Formula	Symmetry	System	Functional	Remark	Result
Sr2Pd2Ga(010) slab	C2/c, no. 15	11.9 Å film	HSE06 hybrid DFT	-	electronic density of states near the Fermi level (within about 0.2 eV) 0.454 states/eV per atom
ZrTi2V	P4/mmm	-	GGA-PBEsol	-	electronic density of states near the Fermi level (within about 0.4 eV) 1.581 states/eV per atom
Mn2Cr3GaS8	R-3m, no. 166	neutral chromium antisite on the manganese site, 28-atom cell	vdW-DF	-	total spin moment m_s of the cell 1 μ_B; max. atomic spin moment m_s 4.207 μ_B
MnPdO4	P2_1/c, no. 14	neutral palladium vacancy, 36-atom cell, from the pure elements	BEEF-vdW	doubtful: it includes the strain energy of another functional's geometry	formation energy 3.32 eV
ordered Mg0.5Zn0.5Se(010) slab	Pmc2_1, no. 26	7.1 Å film	HSE06 hybrid DFT	-	surface energy 0.43 J m-2
Nb3Rh7	C2/m	(100) surface, 6.9 Å film	HSE12s	-	electronic density of states near the Fermi level (within about 0.2 eV) 0.555 states/eV per atom
La3ZnN	R-3c, no. 167	substitutional boron impurity at the nitrogen site, 1 in 6	r2SCAN meta-GGA	doubtful	ΔE_sub 4.14 eV
Pt2NiCu3(100) slab	C2/m, no. 12	15.6 Å film	GGA-PBEsol	-	electronic density of states near the Fermi level (within about 0.2 eV) 0.699 states/eV per atom
Co2CuSn4	R-3m, no. 166	-	vdW-DF-C09	doubtful: it includes the strain energy of another functional's geometry	formation energy from the elements 0.01 eV atom⁻¹
Ta2NbSb	P4_2/mmc, no. 131	-	r2SCAN meta-GGA	-	a-axis length 5.283 Å; c-axis length 5.253 Å
NbWS2Te2	-	neutral tungsten vacancy in a sheet, 36-atom cell, from the pure elements	SOGGA	doubtful: it includes the strain energy of another functional's geometry	formation energy 3.55 eV
AlSiP3(001) slab	Pnma, no. 62	12.1 Å film	WC	doubtful: it includes the strain energy of another functional's geometry	surface energy 0.83 J m-2
Ta5NbC6	P-3m1, no. 164	neutral niobium vacancy, 48-atom cell	r2SCAN meta-GGA	-	electronic density of states near the Fermi level (within about 0.4 eV) 0.288 states/eV per atom
Nb6Ru7	R-3m, no. 166	-	r2SCAN meta-GGA	-	a-axis length 5.145 Å; c-axis length 26.95 Å; ρ 10.20 g/cm3; average nearest-neighbor distance ⟨d_NN⟩ 2.636 Å; minimum interatomic distance 2.543 Å
Sn2GeSi	P-3m1	(10-10) surface, 11.0 Å film, hydrogen-capped	HSE06 hybrid DFT	-	electronic density of states near the Fermi level (within about 0.2 eV) 0.035 states/eV per atom
delafossite AgAlO2	R-3m	(10-10) surface, 5.0 Å film	AM05	-	workfunction 4.88 eV
Cu2SiSe3(100) slab	Cmc2_1, no. 36	11.5 Å film	HISS	-	calculated direct band gap 2.650 eV
HfGe2	Cmcm	neutral Ge-on-Hf antisite, 30-atom cell	GGA-PBEsol	-	electronic density of states near the Fermi level (within about 0.4 eV) 0.272 states/eV per atom
PtAuGa2	P-3m1, no. 164	-	GGA-PBEsol	-	bulk elastic modulus 126 GPa
Nb2VAu2	I4/mmm	neutral Nb-on-Au antisite, 25-atom cell	r2SCAN+SOC	-	electronic density of states near the Fermi level (within about 0.4 eV) 0.775 states/eV per atom
ordered Mg0.5Zn0.5La	P4/mmm, no. 123	-	r2SCAN meta-GGA	-	electronic density of states near the Fermi level (within about 0.2 eV) 0.883 states/eV per atom; mean Fermi velocity ⟨v_F⟩ 3.194 10⁵ m/s
wolframite-type ScTaO4	-	substitutional zinc impurity at the scandium site, 1 in 4	r2SCAN meta-GGA	-	total spin moment m_s of the cell 1 μ_B; max. atomic spin moment m_s 0.124 μ_B
AuCu7Sn8	P2/m	neutral Cu vacancy (site 2 of 5), 32-atom cell	r2SCAN meta-GGA	-	electronic density of states near the Fermi level (within about 0.4 eV) 0.324 states/eV per atom
W3Ga	Pm-3n, no. 223	substitutional zinc impurity at the gallium site, 1 in 8	SevenNet-0 (machine-learned potential)	-	ΔE_sub 0.60 eV